Calculated properties

HSEsol predicts that a vacancy of Si in HfSiO4 (I41/amd) (in its lowest form at each charge) (remark: not checked against measurements) has a V_rel (q = -1, EF = VBM) of 3.3 Å^3 and a relaxation volume (charge state -1, electron reservoir at the CBM) of -0.3 Å^3.
a collision-limit estimate on ωB97M(2)//PBE0-D3(BJ) gives the gas-phase reaction In(acnac)3 → In(acnac)2 + acnac (acnac: 4-methylamino-3-penten-2-onato) (remark: not checked against measurements) a common logarithm of an upper bound on the high-pressure-limit rate constant in s⁻¹ at 200 °C of -19.0, a common logarithm of an upper bound on the high-pressure-limit rate constant in s⁻¹ at 300 °C of -11.9 and a common logarithm of an upper bound on the high-pressure-limit rate constant in s⁻¹ at 400 °C of -6.9.
DD-r2SCAN predicts that a K interstitial in low quartz (SiO₂) (total magnetic moment 0 μB for q = +1 and 1 μB for q = 0) (remark: one charge is never the lowest (negative U); from an extrapolated curve; such values missed their lab check) has a ΔE_rel at q = 0, initial geometry q = +1 of 3.98 eV.
hybrid DFT (HSE06) predicts that P_ad on free-standing ML h-BN (remark: the conduction band edge is a weakly bound state; such values missed their lab check) has a (+1/0) charge transition level below the CBM of 4.93 eV and a (0/-1) charge transition level below the CBM of 1.54 eV.
PBEsol ΔSCF on r2SCAN+rVV10 geometries gives a surface O atom (bonded to O and 3 Hf; 1.3 Å below the adsorbate-free surface's top heavy atom) beside reacted XeF2 (split into Xe (on Hf) and 2 × F (on Hf)) on HfO₂(1̄11) (monoclinic, hydroxylated, 2.3 terminal OH nm⁻² + 2.3 bridging OH nm⁻²) (surface coverage 0.76 nm⁻²) (remark: its lab check passed, but had no case like this; other products may be lower; less sure, as electrons probably drifted into a level that the hole pulls down) an O 1s binding energy (referenced to the vacuum level of the adsorbate-free surface, calibrated to one measured line) of 538.12 eV and an O 1s relative binding energy (substrate line set to zero) of 2.77 eV.
DD-RSH-CAM gives Be on Al's site in MgAl2O4 spinel (Fd-3m) a d_min(Be–O), q = +1 of 1.62 Å, a magnitude of the Be displacement from its lattice site for defect charge +1 of 0.52 Å, a d_min(Be–O), q = 0 of 1.62 Å, a magnitude of the Be displacement from its lattice site for defect charge 0 of 0.44 Å, a d_min(Be–O), q = -1 of 1.89 Å and a magnitude of the Be displacement from its lattice site for defect charge -1 of 0.03 Å.
LAK on r2SCAN geometries gives an O atom (neighbours Ga at 1.95 Å (which has 4 O), Zn at 2.09 Å (4 O), In at 2.13 Å (5 O), In at 2.28 Å (6 O); 2.47 Å from the defect) at an O vacancy (charge +2; the missing O was bonded to 3 In; nearest metals In at 2.2 Å, In at 2.9 Å, In at 3.0 Å, Zn at 3.1 Å and Ga at 3.6 Å) in non-crystalline In–Ga–Zn oxide with [In]:[Ga]:[Zn] = 2:1:2 (remark: such values missed their lab check; a learned potential made the glass) a ¹⁷O quadrupole coupling constant (C_Q) of 2.29 MHz and an asymmetry ηQ of the quadrupole coupling tensor of 0.87.
DFT (r2SCAN) gives a H interstitial in 2H-MoS₂ (2H polytype, at the measured lattice, charge 0, Cs symmetry, atom: the defect's H, with 1 S as neighbours) a largest principal self-force constant with all other atoms frozen of 15.8 eV/Å², an on-site force constant along the intermediate principal axis (all other atoms fixed) of 1.40 eV/Å², a self-force constant along the softest principal axis with the rest of the lattice frozen of 1.01 eV/Å² and an EZP(H) − EZP(D) in the harmonic approximation of 57 meV.
ωB97M-V//ωB97X-D3(BJ) predicts that dissociative electron attachment to gas-phase InF₂Cl yielding InF₂⁻ + Cl (remark: not checked against measurements) has a 0 K thermochemical limit for the reaction of 0.45 eV.
hybrid DFT (HSE06) predicts that an O vacancy with added H near the interface of amorphous Al2O3 on amorphous InGaZnO4 (0.6 Å into the amorphous Al2O3 from interface 1) (remark: one site in one model; shallow levels aren't counted; the passivant doesn't stay bonded at the defect; its depth differs with its charge) has a most stable charge state over the full EF range of the a-InGaZnO₄ bandgap of 3 e.
ωB97M-V//ωB97X-D3(BJ) gives the gas-phase EI fragmentation pathway SiF(OH) + e⁻ → Si(OH) + F⁺ + 2e⁻ (remark: not checked against measurements) a 0 K thermochemical limit for the reaction of 24.02 eV.
hybrid DFT (HSE06) predicts that a Si dangling bond (backed by two Si and one Ge, a model of the Pb1 centre) near the interface of SiO₂/Si₀.₇₅Ge₀.₂₅(001) strained to Si (1.0 Å deep in Si₀.₇₅Ge₀.₂₅, measured from interface 1) (remark: one site in one model; this method failed its lab check on Si and SiC) has an ET,vert(0→-1) − EV(Si₀.₇₅Ge₀.₂₅) of 1.08 eV, a lattice relaxation energy following the vertical 0 → -1 transition of 0.29 eV, an ET,vert(-1→0) − EV(Si₀.₇₅Ge₀.₂₅) of 0.33 eV, a lattice relaxation energy following the vertical -1 → 0 transition of 0.46 eV and a 1D configuration coordinate offset ΔQ, charge states 0/-1 of 3.1 amu^½ Å.